| Compound | Symmetry | System | Functional | Result |
|---|---|---|---|---|
| Ni3PdSe8 | C2/m, monoclinic | - | r²SCAN+rVV10 | theoretical layer band gap 0.30 eV; theoretical layer least direct gap 0.92 eV |
| PdSeO4 | C2/c | (110) surface, ending in half a plane of Pd over 2 O | DFT-r2SCAN | empty surface states below conduction bottom 0.57 eV; tensile surface stress averaged over directions 0.1 N/m |